## H2SO4-aided reaction of Si(OH)3-N(SiH3)2 (SiN cluster model) with liquid water to break the Si-N bond, extra explicit H2O: 3, etchant: 1 mol/L, preassociated, mechanism: associative
LC-ωPBE-D3(BJ)/SMD//B3LYP-D4 results
remark: this method missed its lab check
ΔG(separated reactants → product complex) at 25 °C: -1.4 kJ mol⁻¹

## the aqueous cleavage of the Al-O bond of Al(OH)2(H2O)-OAl(OH)2(H2O) (a cluster model of Al2O3) by HO2⁻ (keeping its O-O bond), 3 further explicit waters, etchant at 1 mol/L, a path on which the metal first binds the new group
ωB97M-V/SMD//B3LYP-D4 results
remark: this method missed its lab check; includes the metal's uptake of water; the metal may hold too few waters; forms with a further bridge, which can be much lower, were left out
ΔG(separated reactants → product complex) at 25 °C: -32.8 kJ mol⁻¹

## the aqueous cleavage of the Si-O bond of Si(OSiH3)2(OH)-OSiH3 (a cluster model of SiO2) by H3PO4 with H3O⁺, 3 further explicit waters, etchant at 1 mol/L, its parts already together, associative path
ωB97M-V/C-PCM//B3LYP-D4 results
remark: this method missed its lab check
ΔG(separated reactants → product complex) at 25 °C: 38.5 kJ mol⁻¹

## reaction SiH2(OH)-SiH2SiH3 + HF2⁻ (Si-Si cleavage, aqueous, Si cluster model), 3 extra explicit H2O, [etchant] = 1 M, associative pathway
ωB97M-V/SMD//B3LYP-D4 results
remark: this method missed its lab check
ΔG(separated reactants → product complex) at 25 °C: -106.2 kJ mol⁻¹

## aqueous cleavage of the Si-O bond of SiF3-OSi(CH3)3 (a cluster model of a silylated oxide or low-k film) by HF, 3 extra explicit H2O, [etchant] = 1 M, associative pathway
LC-ωPBE-D3(BJ)/SMD//B3LYP-D4 results
remark: this method missed its lab check
ΔG(separated reactants → product complex) at 25 °C: 17.9 kJ mol⁻¹

## reaction in which H2O2 oxidizes the Si-Si bond of the silicon model cluster SiH2(OH)-SiH3 in water, explicit solvation by 3 extra waters, 1 molar etchant, oxidation in more than one elementary step
ωB97M-V/SMD//B3LYP-D4 results
remark: this method missed its lab check
ΔG(separated reactants → product complex) at 25 °C: -519.7 kJ mol⁻¹

## aqueous cleavage of the Si-Si bond of Si(SiH3)(CH3)(OH)-SiH3 (a cluster model of silicon with carbon) by OH⁻, 3 extra explicit H2O, [etchant] = 1 M, associative pathway
PBE0-D3(BJ)/SMD//B3LYP-D4 results
remark: this method missed its lab check
ΔG(separated reactants → product complex) at 25 °C: -81.2 kJ mol⁻¹

## Ge–Si bond cleavage in Ge(SiH3)(OH)2-SiH3 (a cluster model of SiGe) by NH2O⁻ in aqueous solution, 3 extra explicit H2O, [etchant] = 1 M, associative pathway
r²SCAN-D4/SMD//B3LYP-D4 results
remark: this method missed its lab check
ΔG(separated reactants → product complex) at 25 °C: -22.3 kJ mol⁻¹

## aqueous cleavage of the In-O bond of In(OH)2(H2O)-OZn(OH)(H2O)2 (a cluster model of an oxide of In, Ga, Zn or Sn, such as IGZO or ITO) by oxalic acid, 3 additional explicit waters, etchant concentration 1 mol/L, via initial coordination of the entering group to the metal
ωB97M-V/SMD//B3LYP-D4 results
remark: this method missed its lab check; includes the metal's uptake of water; the metal may hold too few waters; forms with a further bridge, which can be much lower, were left out
ΔG(separated reactants → product complex) at 25 °C: -67.2 kJ mol⁻¹

## reaction SiH(SiH3)2-SiH3 + OH⁻ (Si-Si cleavage, aqueous, Si cluster model), 3 extra explicit H2O, [etchant] = 1 M, associative pathway
DLPNO-CCSD(T)/CBS//B3LYP-D4 plus ωB97M-V/SMD solvation results
remark: this method missed its lab check
ΔG(separated reactants → product complex) at 25 °C: -57.6 kJ mol⁻¹

## In–N bond cleavage in In(OH)2(H2O)-NHIn(OH)2(H2O) (a cluster model of InN) by HF2⁻ in aqueous solution, 3 additional explicit waters, etchant concentration 1 mol/L, via initial coordination of the entering group to the metal
ωB97M-V/C-PCM//B3LYP-D4 results
remark: this method missed its lab check; includes the metal's uptake of water; the metal may hold too few waters; forms with a further bridge, which can be much lower, were left out
ΔG(separated reactants → product complex) at 25 °C: -74.7 kJ mol⁻¹

## cleavage of the Ti–O bond by aqueous F⁻ in the Ti(OH)2F-OTi(OH)3 cluster model of TiO2, 3 additional explicit waters, etchant concentration 1 mol/L, via initial coordination of the entering group to the metal
ωB97M-V/SMD//B3LYP-D4 results
remark: this method missed its lab check; includes the metal's uptake of water; the metal may hold too few waters; forms with a further bridge, which can be much lower, were left out
ΔG(separated reactants → product complex) at 25 °C: 3.2 kJ mol⁻¹

## aqueous cleavage of the Si-As bond of SiH2(OH)-AsH2 (a cluster model of arsenic-doped silicon) by F⁻, 3 extra explicit H2O, [etchant] = 1 M, associative pathway
PBE0-D3(BJ)/SMD//B3LYP-D4 results
remark: this method missed its lab check
ΔG(separated reactants → product complex) at 25 °C: -29.0 kJ mol⁻¹

## the aqueous cleavage of the Sb-O bond of Sb(OH)2-OSb(OH)2 (a cluster model of the native oxide of a III-V compound of Sb) by water, 3 further explicit waters, in pure water, associative path
ωB97M-V/SMD//B3LYP-D4 results
remark: this method missed its lab check
ΔG(separated reactants → product complex) at 25 °C: 19.7 kJ mol⁻¹

## wet-etch step in which aqueous H2O2 breaks the Al-O bond of the Al2O3 cluster model AlF2(H2O)-OAl(OH)2(H2O) while keeping its own O-O bond, 3 additional explicit waters, etchant concentration 1 mol/L, via initial coordination of the entering group to the metal
PBE0-D3(BJ)/SMD//B3LYP-D4 results
remark: this method missed its lab check; includes the metal's uptake of water; the metal may hold too few waters; forms with a further bridge, which can be much lower, were left out
ΔG(separated reactants → product complex) at 25 °C: 1.0 kJ mol⁻¹

## rupture of the Si–N linkage upon OH⁻ attack on Si(NH2)F2–NH2 (a molecular model of silicon nitride) in aqueous media, 3 extra explicit H2O, [etchant] = 1 M, associative pathway
PBE0-D3(BJ)/SMD//B3LYP-D4 results
remark: this method missed its lab check
ΔG(separated reactants → product complex) at 25 °C: -72.1 kJ mol⁻¹

## the aqueous cleavage of the Si-Ge bond of SiH(GeH3)(OH)-GeH3 (a cluster model of SiGe) by OH⁻, 3 further explicit waters, etchant at 1 mol/L, associative path
ωB97M-V/C-PCM//B3LYP-D4 results
remark: this method missed its lab check
ΔG(separated reactants → product complex) at 25 °C: -88.9 kJ mol⁻¹

## the aqueous cleavage of the Si-C bond of Si(NH2)3-CH2SiH3 (a cluster model of SiCN) by water, 3 further explicit waters, in pure water, associative path
ωB97M-V/C-PCM//B3LYP-D4 results
remark: this method missed its lab check
ΔG(separated reactants → product complex) at 25 °C: -79.9 kJ mol⁻¹

## reaction Si(SiH3)2(OH)-SiH3 + OH⁻ (Si-Si cleavage, aqueous, Si cluster model), 1 further explicit water, etchant at 1 mol/L, associative path
PBE0-D3(BJ)/SMD//B3LYP-D4 results
remark: this method missed its lab check; with so few waters the separated reactants lie too high, so the etchant seems too reactive
ΔG(separated reactants → product complex) at 25 °C: -88.0 kJ mol⁻¹

## the aqueous cleavage of the Si-N bond of Si(NH2)2-NH in the ring Si(NH2)2NH(SiH2NH)3 (a cluster model of silicon nitride) by HF, 3 further explicit waters, etchant at 1 mol/L, associative path
r²SCAN-D4/SMD//B3LYP-D4 results
remark: this method missed its lab check
ΔG(separated reactants → product complex) at 25 °C: -78.0 kJ mol⁻¹

## the aqueous cleavage of the Ge-O bond of Ge(OH)3-OSi(OH)3 (a cluster model of SiGe's oxide) by HF, 3 further explicit waters, etchant at 1 mol/L, associative path
LC-ωPBE-D3(BJ)/SMD//B3LYP-D4 results
remark: this method missed its lab check
ΔG(separated reactants → product complex) at 25 °C: 20.3 kJ mol⁻¹

## the aqueous cleavage of the Ge-Ge bond of GeH(GeH3)(OH)-GeH3 (a cluster model of germanium) by OH⁻, 3 further explicit waters, etchant at 1 mol/L, associative path
ωB97M-V/C-PCM//B3LYP-D4 results
remark: this method missed its lab check
ΔG(separated reactants → product complex) at 25 °C: 18.2 kJ mol⁻¹

## cleavage of the Ge–Si bond by aqueous F⁻ in the GeH(OH)2-SiH3 cluster model of SiGe, 3 extra explicit H2O, [etchant] = 1 M, associative pathway
ωB97M-V/C-PCM//B3LYP-D4 results
remark: this method missed its lab check
ΔG(separated reactants → product complex) at 25 °C: -13.2 kJ mol⁻¹

## rupture of the Si–N linkage upon HF2⁻ attack on SiF3–NHSiH3 (a molecular model of silicon nitride) in aqueous media, 3 extra explicit H2O, [etchant] = 1 M, associative pathway
LC-ωPBE-D3(BJ)/SMD//B3LYP-D4 results
remark: this method missed its lab check
ΔG(separated reactants → product complex) at 25 °C: -73.6 kJ mol⁻¹